Calculated properties

According to PET-OMAD-S (machine-learned potential), AlHfTi₃Zr₃ (P3m1, #156) has a min. optical phonon freq. at Γ (imag. as negative) of 52.00 cm⁻¹.
At the BLYP level, LiLuRhSb (F4̄3m, #216) shows a min. optical phonon freq. at Γ (imag. as negative) of 116.1 cm⁻¹.